Calculations on a free-standing 3.07 nm thick (100) film of CoSi (P213) (56 atomic layers, both faces Co/Si-terminated and cut 1.32 Å above the next Co/Si layer, 300 K, current along the less conductive in-plane <100> axis, by projection on atomic spheres) with r2SCAN (remark: magnetic here, unlike the bulk, perhaps spuriously; functionals differ widely on its moments) yield a share of the ballistic conductance (layer 43 from the top, Co) of 4.3 %, a share of the ballistic conductance (layer 44 from the top, Si) of 0.2 %, a share of the ballistic conductance (layer 45 from the top, Si) of 0.4 %, a share of the ballistic conductance (layer 46 from the top, Co) of 5.6 %, a share of the ballistic conductance (layer 47 from the top, Co) of 7.4 % and a share of the ballistic conductance (layer 48 from the top, Si) of 0.4 %. With RPBE on r2SCAN geometries, we obtain for Pt migration by the vacancy mechanism in Ti2AlC (P63/mmc) (on Al's site, paired with a vacancy of Al) (remark: the same calculation in r2SCAN missed its lab check) an activation energy of diffusion at a fixed vacancy concentration of 0.64 eV. Calculations on the reaction Cu(OH)2* → Cu vacancy + Cu(OH)2(g) at a top Cu atom (originally bonded to 4 Cl) on CuCl2(001) (1.67 nm² cell) with r2SCAN+rVV10 (remark: not checked against measurements; a lower magnetic state may exist; a structure isn't fully relaxed) yield a desorption energy of the etch product of 4.18 eV. Calculations on a Zn atom (bonded to 5 O; to 6 O without the defect; 3.84 Å from the defect) at interstitial H (charge +1; as a hydroxyl; nearest metals Ga at 2.3 Å, Ga at 2.8 Å, Ga at 2.9 Å, Zn at 2.9 Å and Ga at 3.1 Å) in amorphous Ga-Zn mixed oxide with a molar Ga-to-Zn ratio of 5:1 with r2SCAN (remark: such values missed their lab check; a learned potential made the glass) yield a quadrupole coupling C_Q of ⁶⁷Zn of 11.4 MHz and a field-gradient asymmetry η of 0.47. With HSE06-D3(BJ)//r2SCAN+rVV10, we obtain for the reaction O-H* + AlMe2Cl → O-AlMeCl* + CH4 (first ligand exchange) on amorphous HfO2 with 6.7 × 10¹⁴ OH groups/cm² (1.19 nm² cell) (remark: one patch of a glass that a learned potential made) a calculated gap of the thin slab with its surface states (before the step) of 5.28 eV, a highest occupied level of the slab (before the step, relative to vacuum) of -6.39 eV and a lowest unoccupied level of the slab (before the step, relative to vacuum) of -1.11 eV. Calculations on an O atom (neighbours In at 2.08 Å (which has 5 O), In at 2.11 Å (5 O), In at 2.18 Å (6 O); 2.24 Å from the defect) at an O vacancy (charge +2; the missing O was bonded to 3 In; nearest metals In at 2.2 Å, In at 2.3 Å, In at 2.5 Å, In at 3.4 Å and In at 3.4 Å) in amorphous In-Ga oxide (In:Ga = 2:1) (1 eV broadening, energy scale calibrated to ZnO's measured peak) with r2SCAN with half a core hole (remark: not checked against measurements; a learned potential made the glass) yield a peak cross-section of the O K-edge absorption (1st of 3 peaks) of 1.31 Mb, a peak cross-section of the O K-edge absorption (2nd of 3 peaks) of 0.85 Mb and a peak cross-section of the O K-edge absorption (3rd of 3 peaks) of 0.69 Mb. With DD-PBE0, we obtain for a-In-Ga-Sn-O (In:Ga:Sn = 4:1:1) containing an H_i defect (155-atom sample no. 2, Fermi level at the conduction band minimum, against ½H2) (remark: a learned potential made the glass; not checked against measurements; includes a lasting rearrangement of the glass) a formation energy at the most stable site (charge -1, as a hydroxyl beside two trapped electrons) of -0.75 eV. Calculations on the reaction Pt(acac)2(g) + 8 O2(g) → Pt(s) + 10 CO2(g) + 7 H2(g) (acac: acetylacetonate) with ωB97M(2) with measured sublimation enthalpies (remark: the same calculation in ωB97M-V missed its lab check) yield a reaction enthalpy at 298 K of -33.70 eV. With HSE06, we obtain for a nearest-neighbor Ge_Al–V_Al pair in α-aluminum oxide (in its lowest form at each charge) (remark: the spin is unsure; the supercell may bias an open shell's anisotropy; not checked against measurements) a slope of the formation energy with tensile biaxial strain in the (001) plane (charge 0) of -60 meV/%, a slope of the formation energy with tensile strain under uniaxial stress along [100] (charge 0, minimum over orientations) of -35 meV/% and a slope of the formation energy with tensile strain under uniaxial stress along [100] (charge 0, maximum over orientations) of -7 meV/%. Calculations on randomly distributed substitutional B on Al sites in nickel monoaluminide (NiAl) (Pm-3m, cubic) (11.8 per 100 lattice sites, or 24% of the Al sites) with PBEsol (remark: the lattice partly rebuilt itself on relaxing; not fully relaxed) yield a density of states at the Fermi level of 0.36 states/(eV atom). Calculations on cleavage along a (100) plane doped with Bi at Mo sites in molybdenum (Mo) (Im-3m, cubic) (2.52 Bi per nm² or 1 per 4 primitive cells of the plane, neutral cell, cut between atomic planes 1.58 Å apart) with PBEsol on rescaled r2SCAN geometries (remark: not checked against measurements; may be of another magnetic state) yield a relaxed work of separation (both faces together) of 5.27 J/m². With optB88-vdW//rev-vdW-DF2, we obtain for *Al(Me-amd)Cl → *AlCl + *Me-amd on RuAl(110) (Al/Ru termination) (Me-amd: N,N'-dimethylacetamidinate) (remark: this method puts whole depositions too far uphill) a reaction energy (each species adsorbed separately) of 0.12 eV. With r2SCAN+rVV10//rev-vdW-DF2, we obtain for the reaction Si2H6* + F* → SiH3SiH2* + HF* on Si-terminated PtSi(011) (axes b < a < c) precovered with 5.1 F per nm² (1.58 nm² cell) (remark: the same calculation in rev-vdW-DF2 missed its lab check on clean surfaces' barriers; it may split as it lands; the surface itself rearranges; only an estimate, as no saddle converged) an activation barrier from the separately adsorbed reactants of 1.82 eV. With LAK on r2SCAN geometries, we obtain for an In atom (with a share of the trapped electrons; neighbours O at 2.15, 2.23, 2.25 and 2.31 Å; nearest metal Ga at 2.74 Å; 1.59 Å from the defect) at an O vacancy (charge 0; the missing O was bonded to 1 In and 2 Ga; nearest metals In at 1.6 Å, Ga at 1.7 Å, Ga at 2.4 Å, Ga at 3.2 Å and Ga at 3.7 Å) in amorphous In-Ga mixed oxide with a molar In-to-Ga ratio of 1:2 (remark: such values missed their lab check, which had only other elements; a learned potential made the glass) a quadrupole coupling C_Q of ¹¹⁵In of 237 MHz and a field-gradient asymmetry η of 0.47. With r2SCAN-D4//ωB97X-D3(BJ), we obtain for the gas-phase ion-pair formation e⁻ + LaCl2(OtBu) → LaCl(OtBu)⁺ + Cl⁻ + e⁻ (remark: not checked against measurements) a thermochemical threshold energy at 0 K of 6.87 eV. Calculations on a nearest-neighbor F_O–H_i pair in ordered Hf0.5Zr0.5O2 (Pc, monoclinic) (on the O site with 1 Hf + 2 Zr neighbours at a mean 2.11 Å, net spin 0 μB at charge +2 and 1 μB at charge +1) with DD-r2SCAN (remark: one charge is never the lowest (negative U); the pair isn't bound at some charges; such values missed their lab check) yield a relaxation energy (charge +2, from the geometry of charge +1) of 1.09 eV, a Huang Rhys factor (charge +2, from the geometry of charge +1) of 23, an effective phonon energy (charge +2, along the +2/+1 configuration coordinate) of 41 meV and an effective phonon energy (charge +1, along the +2/+1 configuration coordinate) of 37 meV. With ωB97M-V//ωB97X-D3(BJ), we obtain for the gas-phase dissociative ionization e⁻ + Ti(SiMe3)(OMe)3 → Ti(OMe)3 + SiMe3⁺ + 2 e⁻ (remark: not checked against measurements) a thermochemical threshold energy at 0 K of 8.03 eV. With PBEsol ΔSCF on r2SCAN geometries, we obtain for Li on Al's site next to Sc on Al's site in wurtzite AlN (P63mc) (charge -2, atom: N with 2 Al at 1.80 Å, 1 Sc at 1.96 Å and 1 Li at 2.05 Å, 2.0 Å from the defect) (remark: such values missed their lab check) a core-level N 1s binding-energy shift (relative to the perfect crystal) of -2.23 eV. With rev-vdW-DF2 on r2SCAN+rVV10 geometries, we obtain for the reaction Si-N + CH3OH → Si-OCH3 + H-N of one molecule with one Si-N bond in amorphous SiBCN with 8% H (modelled as Si28B24N54C8H10) (at one 1.77 Å bond picked for a low transition state, with the attacked Si bonded to 3 N and 1 C, and the leaving N to 1 H, 1 B and 1 Si at angles of 108° and 146° to the bond) (remark: the same calculation in r2SCAN+rVV10 missed its lab check on reaction energies; the glass is a bond-switching model; other bonds change too; this glass's gap and easiest reactions may be those of defects) a reaction energy (from the free gas and the empty glass, negative if favourable) of -1.50 eV. Calculations on cyclo[C(CH2CH3)(SiI3)CHCHCHCH] on the mixed Ni/Si-terminated (010) surface of NiSi (b < a < c setting) with detailed balance with unit sticking on r2SCAN+rVV10//rev-vdW-DF2 (remark: the same calculation in rev-vdW-DF2 missed its lab check on binding energies) yield a log10 of the desorption rate constant in s⁻¹ (200 °C) of -5.8, a log10 of the desorption rate constant in s⁻¹ (300 °C) of -1.2 and a log10 of the desorption rate constant in s⁻¹ (400 °C) of 2.0. With HISS + transition-state theory with a kT/h prefactor, we obtain for an As DB (backed by 2 Ga) near the Al2O3/GaAs(001) interface (As-terminated GaAs) (0.7 Å into the GaAs from interface 1, the upper As-terminated (001) face of GaAs against Al2O3, total charge -1, reaction: As-H + H in a bond of the channel → bare As + H2) (remark: one path at one site in one model; the bonds that change differ from those named; the H2 is bound to the site; an end point may not be fully relaxed; more than one step, with one saddle converged; not checked against measurements) a log10 of the zero-point-corrected forward rate per second (at 125 °C) of -7.5 and a log10 of the zero-point-corrected forward rate per second (at 400 °C) of 1.1. Calculations on a C atom (in C2H5; bonded to 2 H and C, and to O of the surface) of reacted AlEt3 (split into C4H10Al (on Cu and O) and C2H5O (with O from the slab, with no bond to the surface)) on bare Cu2O(111) (coverage 0.81 per nm²) with r2SCAN ΔSCF on r2SCAN+rVV10 geometries (remark: not checked against measurements; another termination may be more stable; the surface is metastable, as it has a lower form; other products may be lower; less sure, as electrons probably drifted into a level that the hole pulls down) yield a core-level C 1s binding-energy shift (relative to C bonded to 2 H, C and Al in gaseous AlEt3) of 2.40 eV and a final-state (screening) part of the C 1s shift (relative to C bonded to 2 H, C and Al in gaseous AlEt3) of -1.01 eV. With PBEsol, we obtain for Sr4Ti3O10 in the Ruddlesden-Popper structure with 1 substitutional Ba on the Sr sublattice per 2-formula-unit cell (stress-free, space group Amm2, the ideal Ruddlesden-Popper cell's axes a ≤ b) (remark: not checked against measurements) a lattice constant a of 3.903 Å, a lattice constant b of 3.903 Å, a lattice constant c of 28.071 Å, a volume per formula unit of 213.78 Å³ and a mean bond angle at the anions that join octahedra of 178.7 degrees. With r2SCAN molecular dynamics, we obtain for one impact of a neutral 25 eV Kr atom on GaN(0001) with three Cl for every four top Ga atoms (incident along the normal, on a line that passes 1.42 Å from Cl 1.8 Å above the top and 0.16 Å from Ga 0.1 Å below the top, slab at 0 K, depths below the host's highest atom, negative above it) (remark: one trajectory, not a mean) a depth of the projectile (at 1.3 fs) of -5.35 Å, a depth of the projectile (at 9.8 fs) of -4.71 Å, a depth of the projectile (at 18.4 fs) of -4.06 Å, a depth of the projectile (at 27.1 fs) of -3.43 Å, a depth of the projectile (at 38.2 fs) of -2.72 Å and a depth of the projectile (at 51.4 fs) of -2.03 Å. With r2SCAN+rVV10, we obtain for the band of the symmetric Ge-H stretch of GeH2 bonded to two Ge (one mode per cell) at the reacting site after the step Ge2H6(g) → Ge2H5* + H* (at the two atoms of one dimer (bare Si and bare Ge)) on clean Si(001)-2×1 (2.4 nm² cell) (remark: not checked against measurements; the product may have lower forms) an infrared intensity (per cell, field normal to the surface) of 20 km/mol. With harmonic transition-state theory on r2SCAN+rVV10//rev-vdW-DF2, we obtain for the loss of one H atom from adsorbed CH3OH to the Ir(211) surface, leaving CH3O* and H*, at a CH2CHCH2 precoverage of 1.8 per nm² (1.09 nm² cell) (remark: the same calculation in rev-vdW-DF2 missed its lab check on clean surfaces' barriers; any barrier to entering the layer is left out) a log10 of the reaction probability per collision from the gas (300 °C, if the layer doesn't block it) of -0.1. With PBEsol ΔSCF on r2SCAN geometries, we obtain for a nearest-neighbor Ga_As–Zn_Ga pair in cubic gallium arsenide (charge -1, atom: Zn with 3 As at 2.39 Å and 1 Ga at 3.07 Å, part of the defect) (remark: such values missed their lab check, which had only other elements; one k-point can split like atoms by about 0.3 eV) a core-level Zn 2p binding-energy shift (relative to Zn on Ga's site at charge -1) of 0.47 eV. With optB88-vdW//rev-vdW-DF2, we obtain for the reaction Si2H6* → 2 SiH3* on Ru/Si-terminated CsCl-type RuSi(110) precovered with 2.1 tmm per nm² (0.97 nm² cell, tmm: trimethylenemethane) (remark: not checked against measurements; an adsorbate has partly split; it may split as it lands) a reaction energy (each species adsorbed separately) of -0.38 eV. Calculations on diffusion of the pair of substitutional Mo and a vacancy on Al sites along the Σ5 (210)[001] symmetric tilt grain boundary in L12 Al3Sc with RPBE (remark: not checked against measurements) yield a migration barrier (along [001]) of 1.23 eV, a migration barrier (along [1-20]) of 1.77 eV, a migration barrier in the easiest direction minus the bulk's of -0.68 eV and a migration barrier in the easiest direction minus the bulk's, plus the segregation energy of -1.85 eV. With binary-encounter-Bethe (BEB) theory on G0W0 levels//ωB97X-D3(BJ), we obtain for gaseous Fe(CO)4(PF3) (name: tetracarbonyl(trifluorophosphine)iron) (remark: not checked against measurements) a total electron-impact ionization cross section at 70 eV of 20.1 Å², a total electron-impact ionization cross section at 100 eV of 21.1 Å², a total electron-impact ionization cross section at 200 eV of 18.9 Å², a total electron-impact ionization cross section at 500 eV of 12.3 Å² and a total electron-impact ionization cross section at 1000 eV of 7.79 Å². With r2SCAN with half a core hole, we obtain for an O atom (neighbours Zn at 1.89 Å (which has 4 O), In at 2.06 Å (6 O), In at 2.09 Å (6 O)) in amorphous In-Zn mixed oxide with a molar In-to-Zn ratio of 1:2 (defect-free, quenched sample 5, 1 eV broadening, energy scale calibrated to ZnO's measured peak) (remark: not checked against measurements; a learned potential made the glass) a peak cross-section of the O K-edge absorption (1st of 3 peaks) of 0.80 Mb, a peak cross-section of the O K-edge absorption (2nd of 3 peaks) of 1.01 Mb and a peak cross-section of the O K-edge absorption (3rd of 3 peaks) of 0.47 Mb. Calculations on the point defect Ni_Al in ordered Ga0.75Al0.25P (P-43m, cubic) (an ordered alloy) with r2SCAN with HSE06 band edges (remark: this method missed its lab check on levels) yield a zero phonon line (electron capture at charge 0) of 1.39 eV, a relaxation energy (electron capture at charge 0) of 0.19 eV, a mean phonon energy (electron capture at charge 0) of 29 meV, a lower bound on the Huang Rhys factor (electron capture at charge 0) of 6.8, a classical barrier to nonradiative capture (electron capture at charge 0) of 1.82 eV and an emission width at 300 K (electron capture at charge 0) of 0.25 eV.